Calculated properties

orthorhombic AlAu₂Ag₅ in Pbam, orthorhombic, element: Au by r²SCAN, initial state alone => mean initial-state EB(Au 4f7/2) 84.44 eV, range of initial-state Au 4f7/2 binding energies across sites 0.00 eV